According to PET-OMAD-S (machine-learned potential), ZrMoO5 [Pmn21] has a highest phonon frequency at q = 0 for the cell used in the calculation of 934.0 cm-1. At the GW (G₀W₀@PBEsol) level, cubic BaZrO3 [Pm-3m, cubic] (-2.25% biaxial strain parallel to (001)) shows a theoretical minimum direct energy gap of 4.907 eV. Measurements on unstrained BaZrO3 (cubic perovskite, Pm-3m) find a smallest direct gap of 5.3 eV (Γ-Γ). According to r2SCAN meta-GGA, HfCoSi2 [Pmmm, orthorhombic] has an E_f of -0.27 eV atom⁻¹. According to DFT (PBE), Si8GeCSn6 [Cm, monoclinic] (under uniaxial strain of +0.8% in the [001] direction) has a longest C bond length in the first coordination shell of 2.354 Å and an avg. transverse strain ε_T of -0.266 %. At the DFT (PBE) level, InScO3 [C2/m, monoclinic] (+3% biaxial strain parallel to (010)) shows a direction-averaged in-plane stress σ_ip (positive for tension) of 7.689 GPa. At the PET-OMat-S (machine-learned potential) level, PbCdSSe [P4/mmm] shows a second-order elastic constant C44 of 18.55 GPa, a Poisson's ratio (Voigt–Reuss–Hill average) of 0.283, a longitudinal wave velocity of the polycrystalline aggregate of 3.597 km s⁻¹, a v_t (polycrystal) of 1.978 km s⁻¹ and a Debye temperature from elastic wave velocities of 222.6 K. At the r2SCAN meta-GGA level, YPt2CdP [P4/nmm, tetragonal] shows a volume per atom of 19.4 Å³/atom. At the DFT (PBE) level, LaMnO3 [Pm-3m] shows a net spin moment of 0.73 Bohr magnetons per atom.